First-principles data

r2SCAN+D3(BJ) predicts that rhombohedral H$_6$SeSBr$_2$ (space group R3m) ((0001) plane strained biaxially by +1%) (remark: doubtful: it relaxed to a cell whose proportions differ from the given one's by over 8%) has a hole mass (harmonic mean over directions) of 0.862 m_e, an energy relative to the unstrained cell of 0.306 meV/atom and a mean in-plane stress, positive in tension of 0.348 GPa.
PBEsol predicts that Ca3Ga4Sn2 (space group C2/m) has a density of 4.893 g/cm³, a mean distance to the nearest neighbour of 2.740 Å, a lattice constant a of 11.64 Å, a lattice constant b of 4.416 Å, a lattice constant c of 8.640 Å and a β of the conventional cell of 103.4 °.
HSE06 predicts that cubic CuGe (copper germanide) (space group P2$_1$3) (remark: doubtful: it includes the strain energy of another functional's geometry) has a formation energy of 0.23 eV/atom.
HLE17 gives trigonal PtVSe₂Te₂ (space group P3̄m1, No. 164) a density of states within about 0.2 eV of the Fermi level of 0.565 states/eV per atom, a spin polarisation near the Fermi level of 62.91 % and a largest spin moment on one atom of 2.249 μB.
MACE-MPA-0 (machine-learned potential) predicts that monoclinic AgZnGaSe$_3$ (silver zinc gallium selenide) (space group Cm) (+1% strain applied along the [010] axis) has an energy relative to the unstrained cell of 0.379 meV/atom and a uniaxial stress, positive in tension of 0.480 GPa.
r2SCAN+D3(BJ) predicts that monoclinic SnPt$_2$O$_6$ (tin platinum oxide) (space group C2/m) ([001], [010] shear strain component = +4.5%) has a hole mass (harmonic mean over directions) of 2.221 m_e, an energy relative to the unstrained cell of 4.975 meV/atom and a shear stress of 2.896 GPa.
WC gives cubic intermetallic MnFe$_{11}$Ir$_4$ (space group Pm-3m) a density of states within about 0.4 eV of the Fermi level of 0.960 states/eV per atom, a spin polarisation near the Fermi level of 8.77 % and a largest spin moment on one atom of 2.835 μB.
r2SCAN gives monoclinic ordered NiZr$_{0.5}$Ti$_{0.5}$ (space group C2/m) (under an applied pressure of 2.5 GPa) a density of states within about 0.2 eV of the Fermi level of 0.539 states/eV per atom.
MN12-SX gives trigonal W$_2$MoS$_2$Se$_4$ (space group P3m1) a theoretical band gap of 1.15 eV.
HSE06+D3(BJ) gives monoclinic C$_6$F$_6$ (space group P2$_1$/c) a theoretical band gap of 4.66 eV. In experiments on C6F6 (fluorographene), the optical gap is 3.8 eV (298 K, sheets dispersed in acetone, band-to-band emission peak, photoluminescence).
r2SCAN gives TiNi2Zn3 (space group P4/mmm) a density of states within about 0.2 eV of the Fermi level of 0.672 states/eV per atom.
TPSSh gives Rb2MgMnF6 (space group Fm-3m) (spins alternating (111) planes) a net magnetic moment of 0.00 μB/atom.
r2SCAN gives MgPd5Hg2 (space group I4/mmm) a bulk modulus of 136 GPa.
PBEsol predicts that tetragonal LuFeNS (space group P4/mmm) (remark: not the ground state) has a volume of 13.9 Å³/atom.
HSE06 predicts that ZnInAsSe (space group R3m) (+4.5% biaxial strain in the (0001) plane, other dimensions held) has a theoretical band gap of 0.76 eV.
HSE06 predicts that cubic PuSb (plutonium antimonide) (space group Pm-3m) has a theoretical band gap of 0.00 eV.
r2SCAN+D3(BJ) predicts that triclinic C$_8$H$_6$BrN$_3$O$_2$ (space group P-1) ((001) plane strained biaxially by -2.4%) has a lattice constant a of 4.582 Å, a lattice constant b of 9.282 Å, a lattice constant c of 9.889 Å, a density of 2.056 g/cm³, a mean distance to the nearest neighbour of 1.216 Å and a shortest distance from Br to its first shell of neighbours of 1.894 Å.
HSE06 gives tetragonal ordered NbCoSi$_{0.5}$Ge$_{0.5}$ (space group P-4m2) (remark: doubtful) a mean electron effective mass of 1.35 m_e.
r2SCAN predicts that orthorhombic MgV$_2$O$_5$ (magnesium vanadium oxide) (space group Cmcm) has a longest distance from O to its first shell of neighbours of 2.029 Å.
r2SCAN gives Sr2MgTe3 (space group P-3m1) (P3m1 order with 17% unlike pairs) a volume of 33.7 Å³/atom.
PBEsol predicts that Cu3AuSn6 (space group R-3m) (-2% uniaxial strain along [0001]) has a density of states within about 0.2 eV of the Fermi level of 0.401 states/eV per atom, an energy relative to the unstrained cell of 2.049 meV/atom and a uniaxial stress, positive in tension of -1.582 GPa.
MACE-MPA-0 (machine-learned potential) predicts that TiSn3O8 (space group Immm) (+2% biaxial strain in the (001) plane) has an energy relative to the unstrained cell of 13.02 meV/atom and a mean in-plane stress, positive in tension of 8.291 GPa.
HSE06 gives monoclinic ordered Sn$_{0.6}$Ge$_{0.4}$ (space group Cm) ([100], [010] shear strain component = +2.4%) a theoretical band gap of 0.00 eV.
TPSS gives orthorhombic Ge$_3$SiC (space group Ima2) (remark: doubtful: it includes the strain energy of another functional's geometry) a formation energy of 0.52 eV/atom.
Stillinger-Weber (force field) gives orthorhombic Zn$_3$SeTe$_2$ (space group C222) ((001) plane strained biaxially by -0.75%) (remark: doubtful: it relaxed to a cell whose proportions differ from the given one's by over 8%) an energy relative to the unstrained cell of 0.707 meV/atom and a mean in-plane stress, positive in tension of -0.620 GPa.
vdW-DF3-opt2 predicts that tetragonal Pb$_2$HfO$_4$ (lead hafnium oxide) (space group I4/mmm) (in the unit cell of Ba$_2$HfO$_4$) has a theoretical smallest direct gap of 1.836 eV.
MACE-MPA-0 (machine-learned potential) gives tetragonal intermetallic CoPtNi$_3$Al$_5$ (space group I4mm) a bulk modulus of 177 GPa.
HSE06 predicts that monoclinic Cs$_2$GeBr$_3$Cl$_2$I (space group Cm) has a theoretical smallest direct gap of 1.503 eV and a hole mass (harmonic mean over directions) of 0.855 m_e.
r2SCAN predicts that UGa3 (space group Pm-3m) has a density of states within about 0.4 eV of the Fermi level of 0.466 states/eV per atom and a largest spin moment on one atom of 2.222 μB. Experiment gives it an ordered moment of 0.72 μB (Cu3Au type, for U, 4.2 K, neutron diffraction).
PET-OMat-S (machine-learned potential) gives tetragonal intermetallic Al$_5$PtCo$_2$ (space group I4/mmm) a lowest optical phonon at the zone centre (negative if imaginary) of 58.56 cm⁻¹.
r2SCAN predicts that rhombohedral Sc$_5$CuSe$_6$S$_2$ (space group R3m) has a theoretical band gap of 1.18 eV.
RS-DDH gives orthorhombic Cu$_2$SiSe$_2$S (space group Cmc2$_1$) a theoretical smallest direct gap of 1.827 eV.